Task: estimate the DFT-PBEsol result for rhombohedral RuFeK₂O₆ in R3̄m (2/2 superlattice).
Answer: ΔH_f -1.29 eV/atom

Task: estimate the SevenNet-0 (machine-learned potential) result for tetragonal Ga₄P₂AsSb in I4̄.
Answer: ΔH_f -0.31 eV/atom

Task: estimate the DFT (r2SCAN) result for monoclinic Nb₂Te₂Se in C2/m.
Answer: volume per atom 23.5 Å³/atom

Task: estimate the hybrid DFT (HSE06) result for hexagonal AgCuBa₂Sb₂ in P6̄m2 (1/1 superlattice).
Answer: conduction-band effective mass 0.27 m_0

Task: estimate the PET-MAD-S 1.6 (machine-learned potential) result for CaCdGa3 in I-4m2.
Answer: ΔH_f -0.38 eV/atom

Task: estimate the DFT-PBEsol result for rock-salt CdTe in Fm-3m.
Answer: average DOS within approximately ±0.4 eV of the Fermi level 0.440 states/eV per atom

Task: estimate the hybrid DFT (HSE06) result for NbW2Al in P4/mmm.
Answer: volume per atom 16.0 Å³/atom

Task: estimate the DD-r²SCANH result for BaSrAt4 in P-3m1 (2 + 2 superlattice).
Answer: calculated bandgap 4.77 eV

Task: estimate the EAM (force field) result for orthorhombic CoPt₂W in Cmcm.
Answer: volume per atom 14.6 Å³/atom

Q: What does PET-OMat-S (machine-learned potential) give for monoclinic Pb₃Sn₃SeSTe₄ in Pm (1/1 superlattice)?
A: The Debye temperature Θ_D from the average sound velocity is 156.5 K.

Task: estimate the DFT-PBEsol result for monoclinic Ca₃Ba₃S₅ in C2/m (2/2 superlattice).
Answer: volume per atom 29.1 Å³/atom

Q: What does SevenNet-0 (machine-learned potential) give for rhombohedral GaPd₂Ba in R3̄m?
A: The K_0 is 57 GPa.